Calculated properties

- Ag<sub>2</sub>O<sub>3</sub> (010) (Fdd2), 6.5 Å slab: DFT-PBE average distance from each atom to its closest neighbor 1.981 Å, slab thickness between the outermost nuclei 5.207 Å, shortest interatomic distance 1.962 Å
- cubic BaCl<sub>2</sub> (111), 4.2 Å slab: DFT-r2SCAN average distance from each atom to its closest neighbor 3.194 Å, slab thickness between the outermost nuclei 2.228 Å, shortest interatomic distance 3.194 Å
- Bi<sub>2</sub>La (110) (Cmce), 4.6 Å slab: DFT-PBEsol average distance from each atom to its closest neighbor 3.103 Å, slab thickness between the outermost nuclei 5.402 Å, shortest interatomic distance 2.987 Å
- WTaN<sub>2</sub> (100) (Pmn2<sub>1</sub>), 6.1 Å slab: DFT-PBEsol average distance from each atom to its closest neighbor 2.026 Å, slab thickness between the outermost nuclei 4.506 Å, shortest interatomic distance 1.976 Å
- 1T-TiSe<sub>2</sub>, two-dimensional crystal, 2L: r²SCAN+D3(BJ) average distance from each atom to its closest neighbor 2.548 Å, thickness d from the bottommost to the topmost atom 9.132 Å, average spacing between neighboring layers 6.080 Å
- AlGa<sub>2</sub>PAs<sub>2</sub> (11-20) (P3m1), 6.0 Å slab: DFT-PBE average distance from each atom to its closest neighbor 2.417 Å, slab thickness between the outermost nuclei 4.572 Å, shortest interatomic distance 2.338 Å
- Td-WTe<sub>2</sub>, two-dimensional crystal, 2L: PBE+D3(BJ) average distance from each atom to its closest neighbor 2.748 Å, thickness d from the bottommost to the topmost atom 11.07 Å, average spacing between neighboring layers 6.888 Å
- AlCr<sub>2</sub>, slab model of the (110) surface, approximately 8 Å thick, with Mg on the outermost Al sites: DFT-PBEsol average distance from each atom to its closest neighbor 2.321 Å, thickness d from the bottommost to the topmost atom 7.700 Å, nearest-neighbour separation between a substitutional atom and the host film 2.773 Å